Simulation summary

When the elementary step CH₃NH₂* + * → CH₃* + NH₂* on Al-terminated NiAl(100) is calculated with harmonic transition-state theory on rev-vdW-DF2 (remark: this method missed its lab check on barriers), the base-10 logarithm of the forward reaction rate constant in s⁻¹ at 200 °C is -4.5, the base-10 logarithm of the forward reaction rate constant in s⁻¹ at 300 °C is -1.4, the base-10 logarithm of the forward reaction rate constant in s⁻¹ at 400 °C is 0.8, the log10 of the site-normalized backward rate constant in s⁻¹ at unit coverages, 300 °C is -16.8 and the log10 of the reactive sticking probability at 300 °C is -5.8.

We ran harmonic transition-state theory on rev-vdW-DF2 on the H-transfer step AlH₃(N(CH₃)₃)* → AlH₂(N(CH₃)₃)* + H* on Ru(0001) carrying 9.8 preadsorbed O per nm² (supercell area of 1.02 nm²) (remark: this method missed its lab check on clean surfaces' barriers; it may split as it lands; the layer rearranges into a higher form than its reference, and a lower one may exist; may be too fast, as any rise to the separated fragments isn't counted) and found that its base-10 logarithm of the forward reaction rate constant in s⁻¹ at 200 °C is 6.7, its base-10 logarithm of the forward reaction rate constant in s⁻¹ at 300 °C is 7.7 and its base-10 logarithm of the forward reaction rate constant in s⁻¹ at 400 °C is 8.5.